HSE06 run on alpha-quartz SiO2 (P3_221), substitutional carbon on the oxygen site complexed with substitutional nitrogen on the oxygen site (remark: C_O–N_O(+3) may not be converged; the host may rearrange around C_O–N_O(+3)) finished: total magnetic moment in charge state +3 = 0 μB
HSE06 run on 4H-SiC (P63mc), S on C's site next to a vacancy of Si (remark: S_C–v_Si can rearrange into a lower defect; another spin is within 0.1 eV) finished: total magnetic moment in charge state +1 = 1 μB, total magnetic moment in charge state 0 = 2 μB
HSE06 run on diamond cubic Si, substitutional gold dopant complexed with a single vacancy finished: total magnetic moment in charge state -1 = 0 μB
HSE06 run on hexagonal La2O3 (P-3m1), substitutional strontium on the lanthanum site complexed with the lanthanum vacancy (remark: Sr_La–v_La(+1) can rearrange into a lower defect; the host may rearrange around Sr_La–v_La(+1); a lower state of Sr_La–v_La(+1) may be missing) finished: total magnetic moment in charge state +1 = 1 μB